crystal  case  functional  remark  result
interstitial oxygen near the interface of SiO₂ with Si₀.₇₅Ge₀.₂₅(110) pseudomorphically strained to Si  1.8 Å from interface 1 inside Si₀.₇₅Ge₀.₂₅, charge-dependent bonding: 2 Si at 0, 2 Si at -2  TASK  one site in one model; one charge is only metastable; the same calculation in HSE06 missed its lab check  (0/-1) charge transition level above the VBM of Si₀.₇₅Ge₀.₂₅ 2.48 eV; (0/-2) charge transition level above the VBM of Si₀.₇₅Ge₀.₂₅ 1.83 eV; (-1/-2) charge transition level above the VBM of Si₀.₇₅Ge₀.₂₅ 1.19 eV
Co on Si's site near the interface of pseudomorphic Si0.75Ge0.25 on Si(001)  2.1 Å into the Si0.75Ge0.25 from interface 1, at a site bonded to 4 Si  HSE06  one site in one model  (0/-1) charge transition level above the VBM of Si₀.₇₅Ge₀.₂₅ 0.31 eV; (0/-1) charge transition level below the CBM of Si₀.₇₅Ge₀.₂₅ 0.60 eV; Fermi energy relative to the Si VBM at which charge states 0 and -1 are equally stable 0.57 eV; trap depth below the Si conduction band, 0/-1 transition 0.55 eV; (-1/-2) charge transition level above the VBM of Si₀.₇₅Ge₀.₂₅ 0.69 eV; (-1/-2) charge transition level below the CBM of Si₀.₇₅Ge₀.₂₅ 0.22 eV
Si vacancy near the interface of a HfO₂/SiO₂ bilayer on Si₀.₇₅Ge₀.₂₅(001) strained to match Si  Si₀.₇₅Ge₀.₂₅ side of interface 4, 1.6 Å in, lower Si₀.₇₅Ge₀.₂₅ (001) face against SiO₂, 4 Si first neighbours  r²SCAN  one site in one model; one charge is only metastable; the defect moves or rebonds away from this site; includes a wider rearrangement of the stack; the same calculation in HSE06 missed its lab check  (+2/+1) charge transition level above the VBM of Si₀.₇₅Ge₀.₂₅ -1.26 eV